Computed values

Q: What does r2SCAN, under hydrostatic pressure give for wurtsalt ZnZrN2 in P3m1, No. 156?
A: The bulk modulus under hydrostatic pressure is 193 GPa.